Calculated properties

HoHg(100) on indium nitride (101̄0) was studied in r²SCAN+rVV10 with HSE06 band edges (remark: this method failed a lab check: a barrier's change between two metals on one substrate; 4f levels left out), where its n-type barrier height equals -1.16 eV and its p-type barrier height equals 1.85 eV.
Within HSE06 with spin–orbit coupling, InAs0.3125P0.6875/In0.875Ga0.125P on InP(001) is found to have a conduction band discontinuity ΔEc (positive if higher in the second layer) of 0.160 eV, a valence band discontinuity ΔEv (positive if higher in the first layer) of 0.165 eV, a calculated band gap of the first layer of 1.020 eV and a calculated band gap of the second layer of 1.345 eV.
Fm-3m Au(111) on P63/mmc Hf3Al3C5(0001) was studied in r²SCAN+rVV10, where its W_sep equals 3.21 J/m², its minimum distance across the interface d_min equals 2.46 Å and its contact potential difference (CPD) equals 2.03 eV.
Within r2SCAN, Sc₃Si₅/silicon(001), with P segregation is found to have an interfacial energy per unit area (γ_int) of 0.72 J/m².
a copper(111) coating on rock salt-structured magnesium oxide (110) was studied in r²SCAN+rVV10 with HSE06 band edges, where its n-type barrier height equals 3.02 eV.
cadmium tin phosphide (100)/cubic copper(I) iodide (100), fit 2 was studied in r²SCAN+rVV10 with HSE06 band edges (remark: not checked against measurements), where its valence band discontinuity ΔEv (positive if higher in the film) equals 0.30 eV and its conduction band discontinuity ΔEc (positive if higher in the film) equals -1.06 eV.
Within r²SCAN+rVV10 with HSE06 band edges, lanthanum oxysulfide (0001)/hafnium disulfide (0001) is found to have a valence band discontinuity ΔEv (positive if higher in the film) of 1.02 eV and a conduction band discontinuity ΔEc (positive if higher in the film) of 3.26 eV.
Within r²SCAN+rVV10, germanium monosulfide (100) with a PdCoO₂(011̄5) overlayer (remark: this method failed a lab check: work of separation) is found to have a W_sep of 1.77 J/m².
palladium diarsenide/AlGaN₂(0001̄) was studied in r2SCAN, where its interfacial energy per unit area (γ_int) equals 2.36 J/m².
Within a dielectric-dependent hybrid with spin–orbit coupling, the β-AlGaO3/β-(Al0.625Ga0.375)2O3 heterojunction on β-(Al0.625Ga0.375)2O3(001) (remark: this method failed a lab check: barrier for holes) is found to have a valence band discontinuity ΔEv (positive if higher in the first layer) of 0.071 eV.
amorphous P0.7Ta0.3O2.5 on GaN was studied in r²SCAN with hybrid band edges (remark: a learned potential made the glass), where its valence band discontinuity ΔEv (positive if higher in the semiconductor) equals 0.354 eV.
Within r²SCAN+rVV10 with HSE06 band edges, silica(001) [I4̄2d]/gallium phosphide (100) is found to have a valence band discontinuity ΔEv (positive if higher in the film) of -3.54 eV and a conduction band discontinuity ΔEc (positive if higher in the film) of 2.08 eV.
Within r²SCAN+rVV10, silver indium selenide (110) with an AlInAs₂(112) [zincblende (110)] overlayer, fit 2 is found to have a W_sep of 1.25 J/m², a closest atomic contact across the interface of 2.41 Å and a potential step due to the interface dipole of -0.16 eV.
P4/nmm TaMoN(001) on Fm-3m Rh(100) was studied in r²SCAN+rVV10, where its W_sep equals 2.91 J/m², its minimum distance across the interface d_min equals 2.23 Å and its contact potential difference (CPD) equals -2.52 eV.
a titanium nitride (001) coating on rock salt-structured calcium oxide (001) was studied in r²SCAN+rVV10 (remark: this method failed a lab check: a work of adhesion's change between two substrates), where its W_sep equals 0.63 J/m², its Wad (capped at 2γ_metal) equals 0.63 J/m² and its contact angle θ equals 130 °.
the SiGe (Ge fraction 0.3125)/SiGe (Ge fraction 0.125) heterojunction on Si₀.₇₅Ge₀.₂₅(001) was studied in HSE06 with spin–orbit coupling, where its conduction band discontinuity ΔEc (positive if higher in the second layer) equals -0.154 eV, its valence band discontinuity ΔEv (positive if higher in the first layer) equals 0.142 eV, its calculated band gap of the first layer equals 1.009 eV and its calculated band gap of the second layer equals 0.997 eV.
Within r²SCAN+rVV10 with HSE06 band edges, hafnium(101̄0) on scandium tantalate (010) (remark: this method failed a lab check: a barrier's change between two metals on one substrate) is found to have an n-type barrier height of 0.81 eV and a p-type barrier height of 4.98 eV.
platinum diarsenide (110) with a Cu₂SnTe₃(010) overlayer was studied in r²SCAN+rVV10, where its minimum distance across the interface d_min equals 2.39 Å and its interfacial dipole shift equals -0.57 eV.
a gold(111) coating on zircon-structured scandium phosphate (100) was studied in r²SCAN+rVV10 with HSE06 band edges, where its n-type barrier height equals 2.56 eV.
titanium dioxide (101) [I4₁/amd]/trigonal silica(101̄0) was studied in r²SCAN+rVV10 with HSE06 band edges, where its valence band discontinuity ΔEv (positive if higher in the film) equals 0.37 eV and its conduction band discontinuity ΔEc (positive if higher in the film) equals -3.91 eV.
F as an interstitial at the interface of Al0.5Ga0.5As on GaAs(001) (1.56×10¹⁴ per cm²) was studied in HSE06, where its interstitial energy in the GaAs interior with respect to the main interface site equals 0.87 eV, its energy difference, interfacial interstitial minus principal interface site equals 0.00 eV and its interstitial energy in the Al₀.₅Ga₀.₅As interior with respect to the main interface site equals 0.06 eV.
a-ZrO₂ with a GaRe metal gate was studied in r²SCAN with HSE06 band edges (remark: a learned potential made the glass; doubtful), where its p-type barrier height equals 3.973 eV.
hafnium disulfide (0001)/vanadium pentoxide (001) was studied in r²SCAN+rVV10 with HSE06 band edges, where its valence band discontinuity ΔEv (positive if higher in the film) equals 2.26 eV and its conduction band discontinuity ΔEc (positive if higher in the film) equals 1.27 eV.
Ag₃PSe₄(010)/potassium lutetium sulfide (0001) was studied in r²SCAN+rVV10 with HSE06 band edges, where its valence band discontinuity ΔEv (positive if higher in the film) equals -1.25 eV and its conduction band discontinuity ΔEc (positive if higher in the film) equals -3.20 eV.
Within r²SCAN+rVV10, selenium(101̄0) with a hafnium(101̄0) overlayer (remark: this method failed a lab check: work of separation) is found to have a W_sep of 4.83 J/m².
Within r2SCAN, a film of a-Ta₀.₆La₀.₄O₂.₁ on silicon (remark: a learned potential made the glass; this method failed its lab check) is found to have an insulator mass density ρ of 6.971 g/cm3 and an insulator ε∞ of 3.985.
Sr0.5Pb0.5Sn0.25Ti0.75O3/SrSnO3 on SrSnO3(001) was studied in a dielectric-dependent hybrid with spin–orbit coupling (remark: this method failed a lab check: barrier for electrons), where its conduction band discontinuity ΔEc (positive if higher in the second layer) equals -0.029 eV.
Within r²SCAN with HSE06 band edges, dititanium nitride/InGaP₂(001) (remark: this method failed its lab check) is found to have an n-type barrier height of 0.74 eV and a p-type barrier height of 0.99 eV.
indium monoselenide (0001) [P6̄m2]/silver copper sulfide (100) was studied in r²SCAN+rVV10 with HSE06 band edges, where its valence band discontinuity ΔEv (positive if higher in the film) equals -0.44 eV and its conduction band discontinuity ΔEc (positive if higher in the film) equals -0.47 eV.
CuBS₂(110)/platinum(II) sulfide (101) was studied in r²SCAN+rVV10 with HSE06 band edges, where its valence band discontinuity ΔEv (positive if higher in the film) equals -0.39 eV and its conduction band discontinuity ΔEc (positive if higher in the film) equals 0.78 eV.
Within r²SCAN+rVV10, P4/mcc NbTe4(100) on Pbcn V2C(111) is found to have a W_sep of 2.27 J/m², a minimum distance across the interface d_min of 2.54 Å and a contact potential difference (CPD) of 1.05 eV.
Ir(111) on TiO2(101) (anatase structure) was studied in r²SCAN+rVV10 (remark: this method failed a lab check: a work of adhesion's change between two substrates), where its W_sep equals 0.95 J/m², its Wad (capped at 2γ_metal) equals 0.95 J/m² and its contact angle θ equals 132 °.